Calculated properties

[HISS] monoclinic AlZn3 (space group C2/m), +2% biaxial strain in the (010) plane (remark: doubtful: the k-mesh, or the interpolation on it, may be too coarse): volume = 15.4 Å³/atom
[hybrid DFT (HSE06)] tetragonal CoMoTa2 (space group P4/mmm): volume = 15.3 Å³/atom
[DFT (r2SCAN)] trigonal In6P2AsSb3 (space group P3m1): volume = 30.8 Å³/atom
[PET-OMat-S (machine-learned potential)] rhombohedral PdCoGe2Si2 (space group R-3m): volume = 15.6 Å³/atom